Simulation summary

zirconium cobalt arsenide ZrCo$_2$As$_2$ in #164 by PBEsol (remark: doubtful: the average over energy may be far from the value at the Fermi level itself, and can even change the other way) -> electronic DOS in a window of about ±0.2 eV centered on the Fermi energy 0.866 states/eV per atom
VCu$_6$In intermetallic in #123, cell parameters taken from VPd$_6$In by PBEsol -> electronic DOS in a window of about ±0.2 eV centered on the Fermi energy 0.643 states/eV per atom, spin polarisation in the vicinity of the Fermi level 21.42 %, largest local magnetic moment (spin contribution) 1.896 μ_B
lutetium zirconium arsenide Lu$_3$ZrAs$_4$ in #65 by PBEsol -> electronic DOS in a window of about ±0.2 eV centered on the Fermi energy 0.242 states/eV per atom, G$_H$ 65.69 GPa, isotropic Young's modulus in the Voigt–Reuss–Hill (VRH) scheme 160.9 GPa, VRH Poisson's ratio 0.225, longitudinal sound velocity v$_l$ (polycrystalline) 4.552 km s⁻¹, transverse wave speed c$_T$ in a polycrystalline solid 2.713 km s⁻¹
Sc2OsPd in P4/mmm by HSEsol -> electronic DOS in a window of about ±0.2 eV centered on the Fermi energy 0.218 states/eV per atom, G$_H$ 74.75 GPa, isotropic Young's modulus in the Voigt–Reuss–Hill (VRH) scheme 192.7 GPa, c$_{11}$ 280.1 GPa, c$_{12}$ 99.60 GPa, c$_{13}$ 93.82 GPa